## AlP (aluminum phosphide) (No. 136)
GFN1-xTB (tight binding) results
total energy per atom referenced to the zinc-blende (B3) structure: 41.36 meV per atom

## NiAs-type aluminum arsenide
PET-OMAD-S (machine-learned potential) results
total energy per atom referenced to the zinc-blende (B3) structure: 169.1 meV per atom

## GaSb (Fm-3m)
PET-OMAD-S (machine-learned potential) results
total energy per atom referenced to the zinc-blende (B3) structure: 154.9 meV per atom

## GaP (P63/mmc)
PET-OMAD-S (machine-learned potential) results
total energy per atom referenced to the zinc-blende (B3) structure: 377.6 meV per atom

## rock salt magnesium selenide (No. 225)
LDA results
total energy per atom referenced to the zinc-blende (B3) structure: -54.74 meV per atom